According to DFT (PBEsol), MgZnO2 in Pmmn, No. 59 (biaxial ε_∥ = +1%, (100) plane) (remark: without LO-TO splitting) has a highest optical phonon frequency at Γ of 522 1/cm. According to r2SCAN meta-GGA, MgScNO in P4/mmm, No. 123 has a bulk modulus K of 189 GPa. According to r2SCAN meta-GGA, Al2Te2S in P1, No. 1 has a volume of 29 Å^3/atom. According to RPA@r²SCAN, ScRhIr2 in P4/mmm has a formation energy per atom of -0.6 eV/atom. At the SevenNet-0 (machine-learned potential) level, LuCuOTe in P4/nmm, No. 129 shows a min. optical phonon freq. at Γ (imag. as negative) of 36.54 1/cm. At the r2SCAN meta-GGA level, YLiSSe in Cmm2, No. 35 shows a volume of 23 Å^3/atom. According to SevenNet-0 (machine-learned potential), In3Ga2As2Sb3 in R3m has an isotropic shear modulus μ (Hill approximation) of 14.52 GPa, an E_Hill of 38.88 GPa, an elastic stiffness c11 of 58.40 GPa, an elastic stiffness c12 of 29.87 GPa, an elastic stiffness c13 of 29.91 GPa and an elastic stiffness c33 of 67.29 GPa. In the lab, VO2 (low-temperature phase, P21/c) at ambient pressure shows a highest zone-centre phonon of 710 cm⁻¹ (infrared-active, E perpendicular to a_m, infrared spectroscopy). According to r2SCAN meta-GGA, rutile vanadium(IV) oxide in P4_2/mnm, No. 136 (at 5 gigapascals) (remark: without LO-TO splitting) has a highest optical phonon frequency at Γ of 676 1/cm. At the HSE06 hybrid DFT level, K2MnCl4Br2 in I4/mmm, No. 139 (biaxial ε_∥ = -1.2%, (001) plane) shows a lattice strain perpendicular to the (001) planes of 1.095 %. Experimentally, SiSe2 (phase not stated) has a band gap of 2.4 eV. At the r²SCAN+rVV10 level, silicon(IV) selenide in Ibam, No. 72 (remark: doubtful: it relaxed to a cell whose proportions differ from the given one's by over 8%) shows a calculated energy band gap of 2.0 eV. At the DFT (PBEsol) level, CaCdSe2 in R-3m, No. 166 (remark: doubtful) shows a harmonic average of the effective mass of holes over crystal directions of 0.410 m₀. At the MACE-MPA-0 (machine-learned potential) level, Zr2ZnSi in P4/mmm, No. 123 shows a formation energy per atom of -0.4 eV/atom. At the PET-OMAD-S (machine-learned potential) level, Ti3TaIr2 in Cmmm, No. 65 shows a min. optical phonon freq. at Γ (imag. as negative) of 95.74 1/cm. At the r²SCAN+D4 level, Ag2LiInBr2Cl4 in P1, No. 1 (same cell size and shape as Na2LiInBr2Cl4) shows an ε_∞ (isotropic average) of 3.454 and a n_∞ (orientational average) of 1.858. At the PET-OMat-S (machine-learned potential) level, velikite (Cu2HgSnS4) (+1% uniaxial deformation along [110]) shows a volume of 22 Å^3/atom. At the DFT (PBEsol) level, YAuOSe in Cmme, No. 67 shows an effective mass of electrons of 0.93 m₀.